First-principles data

1. NiIrIn2 (P4/mmm): DFT (r2SCAN) Re εr at 633 nm wavelength -0.50, imaginary dielectric function ε2(633 nm) 11
2. Ga₃Hf₂Rh (P6₃/mmc): DFT (r2SCAN) closest Rh–Ga contact distance 2.54 Å, distance between nearest gallium atoms 2.60 Å, closest Hf–Ga contact distance 2.85 Å
3. BaCu₇K₃S₆ (C2/m): DFT (r2SCAN) enthalpy of formation -0.87 eV per atom
4. Ca₂InO₆Sb (C2/m): DFT (r2SCAN) zz component of the Ca electric-field-gradient tensor in its principal axis system -2.89 ×10²¹ V/m², asymmetry parameter of the electric field gradient at Ca 0.52, magnitude of the Ca quadrupole coupling constant 2.85 MHz, highest-frequency Ca NQR line 0.594 MHz, zz component of the In electric-field-gradient tensor in its principal axis system -2.71 ×10²¹ V/m², asymmetry parameter of the electric field gradient at In 0.98